Ta3N5 (Cmcm) (element: N, hole: whole) was studied in r2SCAN, with a whole hole, where its first inflection of the N K edge with a whole hole equals 397.4 eV, its first peak of the N K edge with a whole hole equals 398.3 eV, its cross-section at the first peak of the N K edge with a whole hole equals 1.354 Mb and its tallest peak of the N K edge with a whole hole equals 402.8 eV.

Within r2SCAN, with a whole hole, tetragonal MgTi4N5 (I4/m, no. 87) (element: N, hole: whole) is found to have a first inflection of the N K edge with a whole hole of 397.0 eV, a first peak of the N K edge with a whole hole of 398.4 eV, a cross-section at the first peak of the N K edge with a whole hole of 1.316 Mb and a tallest peak of the N K edge with a whole hole of 408.2 eV.